La$_{2}$CuZn$_{3}$ (Fmmm, No. 69)
functional: r2SCAN meta-GGA
unscreened plasma frequency: 3.79 eV
√⟨v_F²⟩: 4.12 ×10⁵ m/s
ρ·λ: 15.4 ×10⁻¹⁶ Ω m²
min. plasma freq.: 3.72 eV
maximum plasma frequency: 3.84 eV
ρλ product along the best axis: 15.0 ×10⁻¹⁶ Ω m²